Simulation summary

compound, space group, method, "near-Fermi-level density of states (DOS, window half-width ≈ 0.2 eV) [states/eV per atom]", relative energy vs. the C2/m polymorph [meV/atom]
Zr2PdSi2, "Immm, No. 71", r²SCAN, 0.570, 12.79